At the r²SCAN+rVV10 level, adsorbed GeH4 on bare Al(111) (coverage 0.91 × 10¹⁴ cm⁻², molecular state) shows a minimum nonbonded Ge(ads)···Al(surf) distance of 4.12 Å and a largest-magnitude change in Ge-H bond length on adsorption (signed) of 0.005 Å.